Simulation summary

## GaAlPSb (R3m, no. 160), (112̄0) surface plane, 8.3 Å thick
PBE+D3 results
remark: doubtful: it includes the strain energy of another functional's geometry
specific surface energy: 0.7 J/m2